CaRh2Bi2 (space group P21/m) by r²SCAN => enthalpy of formation -0.40 eV/atom
Mg4NiAg2 (space group R-3m) by r²SCAN => energy width ΔE of the hyperbolic window 0.00 eV, absorptive part ε2 of the interband dielectric function averaged from 800 to 2500 nm 40
HfV₂Ni₉ (space group P4/mmm, No. 123) by r²SCAN+SOC => m_orb(V) for M ∥ c -0.007 μB, orbital contribution to the V magnetic moment with spins oriented along the a axis -0.008 μB
Sc₂ReB₆ (space group Pbam, No. 55) by r²SCAN => C_abs/V of a small sphere in water (400–700 nm) 11 μm²/μm³, C_abs/V of a small sphere in water (700–1350 nm) 5.2 μm²/μm³
Cs₂CeO₃ (space group Cmc2₁, No. 36) by r²SCAN+SOC => electronic band gap at the r2SCAN+SOC level 2.44 eV
NpCu2Ge2 (space group I4/mmm) by r²SCAN => mean atoms-in-molecules (AIM) charge on Np 1.47 e, mean atoms-in-molecules (AIM) charge on Cu -0.14 e, mean atoms-in-molecules (AIM) charge on Ge -0.59 e
C₁₃H₉ClO₄ (space group P2₁, No. 4) by r²SCAN+rVV10 => VB1–VB2 splitting 0.00 eV
BaCaSn₃ (space group Cmce, No. 64) by r²SCAN => distance between nearest tin atoms 2.90 Å, closest Ca–Sn contact distance 3.18 Å, closest Ba–Sn contact distance 3.54 Å
Zn3(BO3)2 (space group P-1) by r²SCAN => me* at 12° from [101̄] 0.45 mₑ, me* perpendicular to that axis 0.46 mₑ
AgNi(O2)2 (space group P-1) by HSE => maximum absolute site-projected moment within Ni spheres 1.66 μB, maximum absolute site-projected moment within Ag spheres 0.40 μB
GaN (space group P4₂/mnm, No. 136) by HSE => computed direct band gap 3.19 eV, computed E_gap with SO coupling 3.19 eV; vs measured: GaN (2H, P63mc): band gap = 3.44 eV (direct); GaN (P63mc): band gap = 3.39 eV (300 K)
ScRh₂Ga (space group Fm3̄m, No. 225) by r²SCAN => occupation n_4p per Ga atom 2.3, occupied Ga 4p band center relative to the Fermi level -3.77 eV
CsSrH₂F (space group P4/mmm, No. 123) by r²SCAN => Sr NQCC (absolute value) 26.2 MHz, frequency of the uppermost Sr NQR line 4.37 MHz, H-site Vzz 0.35 ×10²¹ V/m², asymmetry parameter η of the H EFG tensor 0.01, H NQCC (absolute value) 0.024 MHz, frequency of the uppermost H NQR line 0.018 MHz
Ag6AuZn5 (space group Immm) by r²SCAN => volume 15.8 A^3/atom
Cs₂RbTlBr₆ (space group P2₁/c, No. 14) by r²SCAN+rVV10 => occupation n_5p per Cs atom 6.0, VBM-referenced center of mass of the occupied Cs 5p partial DOS -6.30 eV, occupation n_4p per Rb atom 6.0, VBM-referenced center of mass of the occupied Rb 4p partial DOS -8.98 eV, occupation n_6s per Tl atom 1.1, VBM-referenced center of mass of the occupied Tl 6s partial DOS -5.21 eV
Ca₂MgRhO₆ (space group C2/m, No. 12) by r²SCAN shifted to the HSE06 gap => computed absorption threshold measured from the band-gap energy 0.13 eV, energy at which direct absorption first reaches 10 per micrometre 1.66 eV, absorption coefficient at 589 nm from direct transitions 58 per μm, ideal solar cell efficiency for a 0.5 μm thick absorber with direct absorption only 30.0 %
Na₃ZrV₂S₆ (space group C2/m, No. 12) by r²SCAN => net magnetization 0.00 Bohr magnetons per atom
C₁₀H₁₀Br₂CdN₂ (space group Pnnm, No. 58) by r²SCAN+rVV10 => electron effective mass mn* (density of states) 9.0 mₑ, effective density of states for electrons at room temperature 6.7e+20 cm^-3, energy difference between the first and second conduction bands 0.00 eV, effective mass of holes 1.2 mₑ, density of states effective mass of holes 4.3 mₑ, Nv at room temperature 2.2e+20 cm^-3
C₂₂H₂₀N₂O₈ (space group P1̄, No. 2) by r²SCAN+rVV10 => elastic modulus c24 -3.9 GPa, elastic modulus c25 1.7 GPa, elastic modulus c26 -4.2 GPa, elastic modulus c34 -11.5 GPa, elastic modulus c35 -12.1 GPa, elastic modulus c36 2.6 GPa
YAgAu (space group I4mm, No. 107) by r²SCAN => reflectance at 450 nm 48 %, reflectance at 550 nm 55 %, reflectance at 633 nm 54 %, reflectance at 650 nm 55 %
AgFe(SO₄)₂ (space group C2/m, No. 12) by r²SCAN+U => energy offset ΔE to the next same-spin valence band 0.00 eV
TlYCrCl₆ (space group C2, No. 5) by r²SCAN+U+rVV10 shifted to the HSE06 gap => energy at which direct absorption first reaches 1 per micrometre 3.34 eV, computed absorption threshold measured from the band-gap energy 0.05 eV, energy at which direct absorption first reaches 10 per micrometre 5.96 eV, absorption coefficient at 589 nm from direct transitions 0.00 per μm, ideal solar cell efficiency for a 0.5 μm thick absorber with direct absorption only 0.8 %
FePt₂ (space group Immm, No. 71) by r²SCAN => occupation n_3d per Fe atom 6.4, occupied Fe 3d band center relative to the Fermi level -3.59 eV, occupation n_5d per Pt atom 9.0, occupied Pt 5d band center relative to the Fermi level -3.44 eV
CuZrF6 (space group C2/m) by r²SCAN => effective mass of holes at an angle of 20° to [101] 15 mₑ, mh* (∥ b) 46 mₑ